DFT results

- Ta8AlIO25 in I-4, tetragonal: G₀W₀@r²SCAN fast impact ionisation onset E_onset for holes (G₀W₀) 8.0 eV, G_0W_0 lifetime τ_e at E − E_CBM = 15 eV 2.05 fs, one-shot GW band gap adopted for the impact-ionization rate calculation 2.40 eV
- Cs4PbFeO6 in Amm2: r²SCAN+U enthalpy of formation -1.45 eV/atom
- CoFe6V in I4/mmm, tetragonal: phonons alone in PBEsol, with the spins held in order, at 300 K ρ_ph(300 K) 15.83 micro-ohm cm, phonon-limited electron MFP at 300 K 11.2 nm
- Co3HoO6 in C2/m, monoclinic, temperature: 300: Boltzmann equation in PET-OMat, on a structure that the potential relaxed and DFT didn't orientationally averaged κ_ph at T = 300 K from the BTE with MLIP force constants 19.11 W/(m·K), maximum directional lattice thermal conductivity κ_lat at T = 300 K (BTE with MLIP force constants) 27.52 W/(m·K), lattice thermal conductivity along the least conductive direction at 300 K (BTE, machine-learned potential) 8.07 W/(m·K), ratio of κ_L along the most conductive direction to that along the least conductive at 300 K (Boltzmann transport, ML interatomic potential) 3.41, Tr(κ_L)/3 of the isotope-pure crystal at 300 K from the phonon Boltzmann equation with an ML interatomic potential 19.12 W/(m·K), average phonon linewidth as a percentage of frequency at 300 K from a BTE calculation with a machine learning potential (MLP) 0.80 %
- Mn2AgLaSr3O9 in I4mm, tetragonal: r²SCAN+U G-modulus 64 GPa, elastic modulus (E) 166 GPa
- HfMn2O6 in P-31m, trigonal, temperature: 300, mass of: Hf, mass: 91.2: Boltzmann equation in r²SCAN+U, with Hf's mass set to 91.2 (remark: without scattering by spins) r2SCAN+U Boltzmann-transport lattice thermal conductivity κ_lat at 300 K, averaged over x, y and z, with the mass of one element artificially changed 23.05 W/(m·K), largest principal value of the r2SCAN+U BTE lattice thermal conductivity tensor at 300 K after mass substitution on one element 24.22 W/(m·K), lattice thermal conductivity along the least conductive direction at 300 K (BTE, r2SCAN+U, atomic mass of one element modified) 20.71 W/(m·K), r²SCAN+U Boltzmann-transport phonon thermal conductivity anisotropy factor (maximum/minimum) at 300 K with one element's atomic mass altered 1.17, average isotopically pure lattice thermal conductivity at 300 K (BTE, r2SCAN+U, atomic mass of one element modified) 23.14 W/(m·K), r²SCAN+U phonon BTE thermal conductivity in the a direction at 300 K with a modified mass for one atomic species 24.22 W/(m·K)
- Cu2O(SO4) in C2/m, (10-1) surface: r2SCAN meta-GGA surface energy σ 0.29 J/m^2
- chalcopyrite zinc germanium nitride, (1 1 6) face: r²SCAN+rVV10 (remark: may be polar) surface energy σ 2.61 J/m^2
- Os2W2N in R-3m, rhombohedral: Meep, on r²SCAN ER of the wire-grid polarizer (WGP) at 365 nm 48.6 dB, transmittance of the wire-grid polariser at a wavelength of 365 nm 57 %
- NbVO2Cl4 in P1: r2SCAN meta-GGA enthalpy of formation -1.97 eV/atom
- PTO (PbTiO3) in R3m, rhombohedral, (11-23) face: r2SCAN meta-GGA surface energy σ 0.89 J/m^2
- TiScTe2 in P-3m1, trigonal: r2SCAN meta-GGA square root of the Fermi-surface average of v_F² 2.57 10⁵ m/s, a-axis plasma frequency 2.05 eV, b-axis plasma energy ħω_p 2.05 eV, ω_p,c 1.73 eV
- MgSc2O4 in Fd-3m: r²SCAN, Reuss's bound at 300 K r2SCAN-calculated K_Reuss at 300 K 150.6 GPa
- W2AlB2 in P4/mbm: r²SCAN+rVV10 enthalpy of formation -0.35 eV/atom
- GaIn7Se8 in R3m, rhombohedral: the study of doping limits (r²SCAN+rVV10, against HSE06's band edges) E_F − E_V at the p-type doping limit -0.43 eV
- Mg2Hg in I4/mmm: r²SCAN, for the best-conducting or the mean polarisation lowest plasmon energy for the most conductive or the average polarisation 9.34 eV
- Zr4B6S in P-6m2, hexagonal: r2SCAN meta-GGA volume 11.5 A^3/atom
- ScReB4 in Pbam: r2SCAN meta-GGA D_calc 7.87 g/cm³, signed distance to the hull of all other phases (positive above) 77 meV per atom, E_coh 6.68 eV/atom, total DOS at the Fermi energy 0.25 per eV per atom
- AlGeSe in R-3m, rhombohedral: AMSET (on HSE06's bands) electron mobility (μ_e) in the PD 145.3 cm²/Vs, hole drift mobility in the photodiode 360.8 cm²/Vs
- La2BaSe4 in I-42d, tetragonal, (1 0 0) face: r2SCAN meta-GGA surface energy σ 0.60 J/m^2
- Bi8Te in Pnma, orthorhombic: vdW-DF3-opt2 magnetic moment per atom 0.00 μ_B/atom
- PtNiO3 in C2/m, monoclinic: Boltzmann equation in r²SCAN+U (remark: without scattering by spins) lattice thermal conductivity anisotropy κ_max/κ_min at 300 K (r2SCAN+U, BTE) 2.83, smallest principal value of the lattice thermal conductivity tensor at 300 K from the Boltzmann transport equation with r²SCAN+U 5.50 W/(m·K), isotropically averaged lattice contribution to the thermal conductivity at 300 K (DFT+U, r2SCAN functional) 11.3 W/(m·K)
- SrPo2O2(BO3)2 in R-3m: r²SCAN+rVV10 enthalpy of formation -2.01 eV/atom
- RbCs2H3 in P-3m1, trigonal: r2SCAN meta-GGA D_calc 3.21 g/cm³, signed distance to the hull of all other phases (positive above) 4 meV per atom, E_coh 1.78 eV/atom